Rh3Sn4 in C2/m, monoclinic by r2SCAN → density of electronic states g(E) within roughly 0.2 eV on either side of the Fermi level 0.446 states/eV per atom
TiPo in P63/mmc, hexagonal, (10-10) surface, 6.4 Å thick film by r²SCAN+SOC → density of electronic states g(E) within roughly 0.2 eV on either side of the Fermi level 0.899 states/eV per atom
Ca2MgRh2 in P4/mbm, tetragonal, (100) surface, 10.4 Å thick film by r2SCAN → density of electronic states g(E) within roughly 0.2 eV on either side of the Fermi level 0.412 states/eV per atom
SrIrCoB2 in I-4m2, tetragonal, (100) surface, 5.6 Å thick film by HSE12s → density of electronic states g(E) within roughly 0.2 eV on either side of the Fermi level 0.356 states/eV per atom
Ti2Al in P63/mmc, hexagonal, (10-10) surface, 3.9 Å thick film by LDA → density of electronic states g(E) within roughly 0.2 eV on either side of the Fermi level 2.239 states/eV per atom
HfCrP, thin (001)-oriented layer, thickness ≈ 8 Å, Fe substituted for the outermost Hf by LDA → density of electronic states g(E) within roughly 0.2 eV on either side of the Fermi level 0.868 states/eV per atom, max. atomic spin moment m_s 0.000 μB
SrMg2Rh2 in P4/mbm, tetragonal, (100) surface, 7.8 Å thick film by LDA → density of electronic states g(E) within roughly 0.2 eV on either side of the Fermi level 0.722 states/eV per atom
FePt4Pd in P4/mmm, (110) surface, 3.9 Å film by PBEsol → density of electronic states g(E) within roughly 0.2 eV on either side of the Fermi level 1.589 states/eV per atom, spin polarization near the Fermi level -4.85 %, max. atomic spin moment m_s 3.196 μB
MgSc2Au2 in P4/mbm, tetragonal, (100) surface, 7.6 Å thick film by MS-B86bl → density of electronic states g(E) within roughly 0.2 eV on either side of the Fermi level 0.776 states/eV per atom
PuTe2 in P4/nmm, tetragonal by OFR2 → density of electronic states g(E) within roughly 0.2 eV on either side of the Fermi level 1.462 states/eV per atom, spin polarization near the Fermi level 90.12 %, max. atomic spin moment m_s 5.113 μB
ScAl2 in P63/mmc, hexagonal, (10-10) surface, 4.6 Å thick film by r2SCAN → density of electronic states g(E) within roughly 0.2 eV on either side of the Fermi level 0.511 states/eV per atom
Fe2TlS2 in I4/mmm, tetragonal by vdW-DF-cx → density of electronic states g(E) within roughly 0.2 eV on either side of the Fermi level 0.301 states/eV per atom
Au4Cu in I4/mmm, tetragonal by LDA → density of electronic states g(E) within roughly 0.2 eV on either side of the Fermi level 0.268 states/eV per atom
PdWP2 in P63/mmc, hexagonal by vdW-DF3-opt2 (remark: doubtful) → density of electronic states g(E) within roughly 0.2 eV on either side of the Fermi level 0.274 states/eV per atom
Mg3Y3CuZn2 in P-62m by HISS → density of electronic states g(E) within roughly 0.2 eV on either side of the Fermi level 0.575 states/eV per atom
MgSc5Zn4 in P4/mmm, (101) surface, 9.7 Å film by vdW-DF-cx → density of electronic states g(E) within roughly 0.2 eV on either side of the Fermi level 1.241 states/eV per atom